DFT results

Co3Ga2Ge in Cmmm, neutral Ge vacancy, 24-atom cell by PBEsol+DMFT => maximum PM-phase persistent d-shell moment 0.218 Bohr magnetons, maximum equal-time d-shell moment 1.383 Bohr magnetons